Simulation summary

Q: What does r2SCAN meta-GGA give for LaAuAl [Pnma]?
A: The EFG V_zz (La) is 9.35 ×10²¹ V/m², the asymmetry parameter of the electric field gradient at La is 0.50, the magnitude of C_Q(La) is 46.6 MHz, the frequency of the uppermost La NQR line is 9.72 MHz, the EFG V_zz (Al) is 0.79 ×10²¹ V/m² and the asymmetry parameter of the electric field gradient at Al is 0.57.

Task: estimate the r2SCAN meta-GGA result for Pt5Ge [C2/m].
Answer: EFG V_zz (Ge) 4.15 ×10²¹ V/m², asymmetry parameter of the electric field gradient at Ge 0.55, magnitude of C_Q(Ge) 19.7 MHz and frequency of the uppermost Ge NQR line 3.19 MHz